{"compound": "C2H2 adsorbate on the clean (110) surface of tungsten", "system": "molecular adsorption, coverage 0.88 nm⁻²", "method": "rev-vdW-DF2", "shortest bond from adsorbate C to surface W [Å]": 2.15}